Task: estimate the r²SCAN with HSE06 band edges result for an interstitial Cu atom (Cuᵢ) in In₃PO₄ (P6₃) (in the growth that favours it most).
Answer: formation energy with the Fermi level at midgap 1.13 eV